First-principles data

We ran rMS-RPBEl on Si(Al) in AlIr₂TaSr [I-4m2, tetragonal] (substitution level 1/5) (remark: doubtful: it includes the strain energy of another functional's geometry) and found that its ΔE_sub is 0.19 eV. When Cr substituting for Fe in MnFe3 [P63/mmc] (1 in 18) is calculated with DFT-PBEsol, the ΔE_sub is 0.38 eV. We ran DFT-PBEsol on Sr(In)[0] in InZnSr₆ [C2/m, monoclinic] (supercell size: 32 atoms) (remark: doubtful: the average over energy may be far from the value at the Fermi level itself, and can even change the other way) and found that its electronic density of states near the Fermi level (within about 0.4 eV) is 1.033 states/eV per atom. When InNa₅O₄(100) [Pmmn, orthorhombic] (11.0 Å thick) is calculated with DFT (LDA), the electron affinity is 2.85 eV.